DFT results

At the r2SCAN+rVV10 level, orthorhombic KSrBi (Pnma) shows a theoretical least direct gap of 1.24 eV and a theoretical band gap with spin-orbit coupling of 0.93 eV. According to DFT-HSE06, tetragonal La5Cu5O13 (P4/m) has a theoretical least direct gap of 1.02 eV. According to DFT-HSE06, hexagonal K3NaRe2O9 (P63/mmc) has a theoretical least direct gap of 3.44 eV, a theoretical band gap with spin-orbit coupling of 3.36 eV and a theoretical least direct gap with spin-orbit coupling of 3.36 eV. At the DFT-HSE06 level, tetragonal AgZn2F6 (P42/mnm) shows a theoretical least direct gap of 2.55 eV. At the DFT-HSE06 level, monoclinic BiNF3 (C2/c) shows a theoretical least direct gap of 6.57 eV, a theoretical band gap with spin-orbit coupling of 5.86 eV and a theoretical least direct gap with spin-orbit coupling of 5.86 eV. At the DFT-HSE06 level, monoclinic Ca2CeHfP4 (P2/m) shows a theoretical least direct gap of 0.44 eV, a theoretical band gap with spin-orbit coupling of 0.43 eV and a theoretical least direct gap with spin-orbit coupling of 0.43 eV. At the r2SCAN+rVV10 level, SbSe2 (C2/m) shows a theoretical least direct gap of 1.01 eV and a theoretical band gap with spin-orbit coupling of 0.84 eV. According to DFT-HSE06, orthorhombic BaSnOTe (Pnma) has a theoretical least direct gap of 1.53 eV, a theoretical band gap with spin-orbit coupling of 1.44 eV and a theoretical least direct gap with spin-orbit coupling of 1.44 eV. According to DFT-HSE06, monoclinic Rb3Pr2PmS6 (C2/m) (remark: 4f levels left out) has a theoretical least direct gap of 3.42 eV. At the DFT-HSE06 level, Ba2EuV2O8 (R-3m) shows a theoretical least direct gap of 1.92 eV. According to DFT-HSE06, monoclinic Na3Li2RuO6 (C2/m) has a theoretical least direct gap of 1.15 eV. According to DFT-HSE06, CsNbSBr4 (C2) has a theoretical least direct gap of 2.79 eV and a theoretical band gap with spin-orbit coupling of 2.64 eV. According to DFT-HSE06, tetragonal BaSr2Hf2O7 (I4/mmm) has a theoretical least direct gap of 5.36 eV, a theoretical band gap with spin-orbit coupling of 5.15 eV and a theoretical least direct gap with spin-orbit coupling of 5.29 eV. At the DFT-HSE06 level, triclinic UHBr6 (P-1) shows a theoretical least direct gap of 2.77 eV. According to DFT-HSE06, monoclinic RbBeI3 (C2/m) has a theoretical least direct gap of 4.98 eV, a theoretical band gap with spin-orbit coupling of 4.72 eV and a theoretical least direct gap with spin-orbit coupling of 4.72 eV. According to DFT-HSE06, monoclinic AgSeO3 (C2/m) has a theoretical least direct gap of 1.61 eV. At the DFT-HSE06 level, orthorhombic TlPbAlF6 (Imma) shows a theoretical least direct gap of 5.60 eV, a theoretical band gap with spin-orbit coupling of 5.24 eV and a theoretical least direct gap with spin-orbit coupling of 5.24 eV. According to DFT-HSE06, monoclinic RbHgF4 (C2/c) has a theoretical least direct gap of 2.32 eV and a theoretical band gap with spin-orbit coupling of 2.28 eV. According to DFT-HSE06, triclinic C9H8N4O2S (P-1) has a theoretical least direct gap of 2.57 eV and a theoretical band gap with spin-orbit coupling of 2.57 eV. According to DFT-HSE06, orthorhombic RbCeMnS3 (Cmcm) has a theoretical least direct gap of 3.12 eV. At the DFT-HSE06 level, cubic manganese pyroantimonate (Mn2Sb2O7) (Fd-3m) shows a theoretical least direct gap of 1.76 eV and a theoretical band gap with spin-orbit coupling of 1.69 eV. According to DFT-HSE06, trigonal KNaIrF6 (P312) has a theoretical least direct gap of 2.19 eV. At the DFT-HSE06 level, C5H9N2O8Sm (C2221) (remark: 4f levels left out) shows a theoretical least direct gap of 6.44 eV. At the DFT-HSE06 level, Cd(H2PO2)2 (C2/c) shows a theoretical least direct gap of 6.44 eV and a theoretical band gap with spin-orbit coupling of 6.35 eV. At the DFT-HSE06 level, triclinic C11H10Cl2N2NiO (P-1) shows a theoretical least direct gap of 2.68 eV. According to DFT-HSE06, PdP2O7 (P21/c) has a theoretical least direct gap of 2.62 eV and a theoretical band gap with spin-orbit coupling of 2.63 eV. At the r2SCAN+rVV10 level, triclinic C10H8ClCuN2S (P-1) shows a theoretical least direct gap of 1.38 eV. At the r2SCAN+rVV10 level, monoclinic C6H20Cl2N4O4S (C2/c) shows a theoretical least direct gap of 4.46 eV. At the DFT-HSE06 level, rhombohedral Tl2SrCr2O8 (R-3m) shows a theoretical least direct gap of 3.59 eV, a theoretical band gap with spin-orbit coupling of 3.49 eV and a theoretical least direct gap with spin-orbit coupling of 3.55 eV. According to DFT-HSE06, orthorhombic C7H7NO4 (Pna21) has a theoretical least direct gap of 3.11 eV and a theoretical band gap with spin-orbit coupling of 3.11 eV. According to DFT-r2SCAN, CaAmO(BO3) (Pnma) has a theoretical least direct gap of 0.39 eV and a theoretical band gap with spin-orbit coupling of 0.25 eV. At the r2SCAN+rVV10 level, orthorhombic Na3TaSe2S2 (Fmm2) shows a theoretical least direct gap of 2.16 eV and a theoretical band gap with spin-orbit coupling of 2.13 eV.